zinc-blende SiC (3C, F-43m) containing 7.6×10²⁰ N atoms/cm³ in place of 1.56% of the C atoms, periodic array of neutral dopants, at the undoped r2SCAN lattice, no spin-orbit coupling by HSE06 on r2SCAN geometries (remark: not checked against measurements) -> EF − EC 0.426 eV
F-43m InP host with tellurium incorporated at 3.12% of the phosphorus lattice positions (6.1×10²⁰ cm⁻³), periodic array of neutral dopants, at the undoped r2SCAN+rVV10 lattice, no spin-orbit coupling by HSE06 on r2SCAN geometries (remark: not checked against measurements; the sampled k-points may miss some valleys) -> EF − EC 0.983 eV
InGaZnO4 (R3m) with Si on 11.1% of the In sites (1.4×10²¹ cm⁻³), crystal with Ga and Zn in separate layers, periodic array of neutral dopants, at the undoped r2SCAN lattice, no spin-orbit coupling by TASK on r2SCAN geometries (remark: not checked against measurements) -> EF − EC 1.242 eV
1.5×10²¹ cm⁻³ Bi-doped Si₃Ge (P-4m2 host, Ge-site dopant fraction 12.5%), ordered alloy, periodic array of neutral dopants, at the undoped r2SCAN lattice, no spin-orbit coupling by r2SCAN meta-GGA (remark: not checked against measurements; the sampled k-points may miss some valleys) -> Fermi level relative to the conduction band minimum of the undoped host at the same electron concentration with a jellium background 0.534 eV